Calculated properties

DFT (PBEsol) run on cadmium selenide CdSe [R3m], lattice fixed to that of CdS (remark: doubtful) finished: average high-frequency dielectric constant = 7.617, direction-averaged n(0) = 2.760; vs measured: unstrained CdSe (P63mc): refractive index 2.56 (low-intensity index); unstrained CdSe (wurtzite, P63mc): electronic permittivity 5.8
DFT-LDA run on CaBi2ZrO6 [R3], at 4.5 GPa finished: average high-frequency dielectric constant = 5.774, direction-averaged n(0) = 2.403, refractive index difference n_e − n_o = -0.090
r2SCAN meta-GGA run on InGa₃S₄Te₂ [P1] finished: average high-frequency dielectric constant = 6.335, direction-averaged n(0) = 2.517
DFT (PBEsol) run on PbCd₅Te₂S₄ [P1] finished: average high-frequency dielectric constant = 7.327, direction-averaged n(0) = 2.707
r2SCAN+D3(BJ) run on MgCdSeS [P1] finished: average high-frequency dielectric constant = 5.165, direction-averaged n(0) = 2.273
AM05 run on BaSnZr2O6 [Imm2] finished: average high-frequency dielectric constant = 5.407, direction-averaged n(0) = 2.325
DFT (PBEsol) run on gold silver fluoride AuAgF₆ [P312] (remark: doubtful) finished: average high-frequency dielectric constant = 12.71, direction-averaged n(0) = 3.564
r2SCAN meta-GGA run on cesium calcium chloride Cs₂CaCl₄ [I4/mmm] finished: average high-frequency dielectric constant = 2.463, direction-averaged n(0) = 1.569, refractive index difference n_e − n_o = 0.001
GAM run on Zn4SSe2Te [I-4] finished: average high-frequency dielectric constant = 6.688, direction-averaged n(0) = 2.586
r2SCAN+D3(BJ)-ATM run on BaSrMgB2S6 [Cm], +2% biaxial strain in the (100) plane, other dimensions held finished: average high-frequency dielectric constant = 4.568, direction-averaged n(0) = 2.137
DFT-LDA run on TeSO₆ [R-3], lattice fixed to that of TeSeO₆ (remark: doubtful) finished: average high-frequency dielectric constant = 7.184, direction-averaged n(0) = 2.680
DFT-LDA run on silver lead tin chloride Ag₂PbSnCl₆ [R3] (remark: doubtful) finished: average high-frequency dielectric constant = 4.521, direction-averaged n(0) = 2.126, refractive index difference n_e − n_o = -0.067